Formula	System	Method	Remark	Shortest bond length Co-Co [Å]	Longest bond length Co-Co [Å]	Bond length Co-I (to the adsorbate) [Å]
bare Co(0001)	surface Co atom (bonded to 9 Co, and to I of the adsorbate; level with the adsorbate-free surface's top heavy atom; one of 3 alike) beside reacted HI (split into I (on Co) and H (on Co)), coverage 1.19 per nm²	r2SCAN+rVV10	other products may be lower	2.40	2.54	2.62